Simulation summary

Crystal  System  Theory  Largest harmonic wavenumber [cm-1]
aqueous [Ge(C7H5O3)(OH)3(H2O)]  trigonal bipyramidal, singlet, ligand bound by 1 carboxyl O, protonated at phenolic O; ligand, in any protonation state: salicylate  B3LYP-D4/C-PCM with no outer waters  3800